First-principles data

According to r2SCAN meta-GGA, an intermetallic CaNi2Zn3(20-21) slab [P6/mmm] (nonmagnetic calculation) has a surface energy γ of 1.38 J/m^2.